Simulation summary

Crystal  Space group  Case  Method  Computed direct gap Eg,dir [eV]
Ca₃STe₂  P3̄m1  keeping the Sr₃STe₂ lattice  HSE  2.791
scandium tantalate  I4̄m2  uniaxially strained by -2.25% along [001], zero transverse strain  SCAN  3.501